crystal & symmetry & theory & result \\
\hline
Rb2V4O9 (rubidium vanadium oxide) & P42/m & r²SCAN+U & electron band mass 48.00 m0 \\
RbMgCrCl6 (rubidium magnesium chromium chloride) & P312 & r²SCAN+U+rVV10 shifted to the HSE06 gap & ordinary refractive index at 589 nm 1.74; real part of the refractive index for E ∥ c at 589 nm 1.72 \\
RhAg2Ga8 & C2/m & DFT-r2SCAN & interband ε2 at 3 eV 16; interband ε2 at 5 eV 5.2 \\
PrNi2Si2 (praseodymium nickel silicide) & I4/mmm & DFT-r2SCAN & CIELAB lightness L* 66; a* (CIELAB colour) 6; b* -4; C* (CIELAB color) 7 \\